Simulation summary

## Mn5FeSi2 (P-4m2)
r²SCAN results
density: 7.05 g/cm³
cohesive energy: 3.99 eV/atom
states at Fermi level: 0.34 per eV per atom

## As1 Li1 O8 Ta2 (P1)
r²SCAN results
net moment: 0.00 μB per atom

## BPO4 (C2221)
G₀W₀@r2SCAN, before the exciton results
computed band gap by G0W0, before the exciton: 10.75 eV

## H1 S2 Ta1 (Cm)
r2SCAN+D3 results
energy of formation: -0.96 eV per atom